Simulation summary

1. (Y, Mo) co-doped anatase TiO2 (2 Y_Ti + 1 Mo_Ti in 16 f.u.), lowest in energy of the arrangements tried, cell shape and volume relaxed, space group P1, parent anatase cell axes with a ≤ b: PBEsol on r²SCAN+rVV10 geometries (remark: not checked against measurements) a-axis Born effective charge averaged over the Y atoms 3.95 e, average Z*_bb(Y) 4.42 e, mean cc component of the Born effective charge tensor of Y 4.44 e, a-axis Born effective charge averaged over the O atoms -3.02 e, average Z*_bb(O) -2.98 e, mean cc component of the Born effective charge tensor of O -2.66 e